crystal & case & method & remark & result \\
\hline
interstitial H near the interface of HfO2 on Si(001) & 0.1 Å into the amorphous HfO2 from interface 2, the lower (001) face of Si against HfO2, bonded to 2 Si at charge +1, bonded to 1 Si at charge -1 & hybrid DFT (HSE06) & one site in one model; a metastable level; its rebonding leaves an atom further out short of a bond; this method missed its lab check; includes rebonding & vertical level above valence band of Si (charge 0 to +1) 0.07 eV; relaxation energy after the vertical transition (charge 0 to +1) 0.63 eV; mass-weighted displacement ΔQ between the charge states (+1/0) 10.7 amu^½ Å \\
silicon vacancy (V_Si) in the vicinity of the Si(111)-SiO$_2$ interface & d = 3.8 Å into Si from interface 2, 4 bonded Si neighbours & hybrid DFT (HSE06) & one site in one model; a metastable level; the defect moves or rebonds away from this site; a nearby site is lower; a lower state of another sort isn't counted; this method missed its lab check; includes rebonding & vertical level above valence band of Si (charge +2 to +1) 0.24 eV; mass-weighted displacement ΔQ between the charge states (+2/+1) 11.1 amu^½ Å \\